Computed values

1. TaNbRu6 (space group P4/mmm): DFT (PBE) average DOS within approximately ±0.2 eV of the Fermi level 1.161 states/eV per atom
2. LiRhIn2 (space group Fm-3m): DFT (PBE) average DOS within approximately ±0.2 eV of the Fermi level 0.386 states/eV per atom, Fermi velocity averaged over the Fermi surface 8.741 10⁵ m/s, Voigt–Reuss–Hill shear modulus 36.65 GPa, Young's modulus E in the Hill approximation 96.87 GPa, elastic constant C11 112.0 GPa, elastic constant C12 79.71 GPa